Q: What does PBEsol give for YSc4In2N7 [Cm]?
A: The CBM effective mass is 0.37 m_0.

Task: estimate the PBE result for BaSrTi2O6 [Amm2] (+2.4% shear deformation between [010] and [001]).
Answer: CBM effective mass 0.74 m_0

Task: estimate the r2SCAN result for HfSiC2 [P6_3mc].
Answer: CBM effective mass 0.31 m_0

Task: estimate the GLLB-SC result for SiO2 [C2].
Answer: CBM effective mass 0.64 m_0
Experimentally, SiO2 (amorphous) has an electron mass of 0.5 m_e (film, tunnelling effective mass, thermally grown thin oxide, Fowler-Nordheim tunnelling).

Q: What does r2SCAN+rVV10 give for SrSnO2 [P4mm]?
A: The CBM effective mass is 0.58 m_0.

Q: What does rev-vdW-DF2 give for Pb2Cd3S4Se [Imm2] (under biaxial strain of +1.5% in the (001) plane) (remark: doubtful)?
A: The CBM effective mass is 0.31 m_0.

Task: estimate the r2SCAN+rVV10 result for PbGeO3 [R32].
Answer: CBM effective mass 0.42 m_0

Task: estimate the rev-vdW-DF2 result for W4SeTe7 [Pm] (remark: doubtful).
Answer: CBM effective mass 0.46 m_0

Task: estimate the PBEsol result for Lu4Ti3O12 [R-3] (under biaxial strain of -2% in the (0001) plane) (remark: doubtful).
Answer: CBM effective mass 1.57 m_0

Task: estimate the rSCAN result for GaAlN2 [P-6m2].
Answer: CBM effective mass 0.23 m_0

Task: estimate the PBEsol result for PbCaO2 [P-6m2].
Answer: CBM effective mass 1.04 m_0

Q: What does PBEsol give for PbCdSe2 [Cm] (at the lattice parameters of PbCdS2)?
A: The CBM effective mass is 0.47 m_0.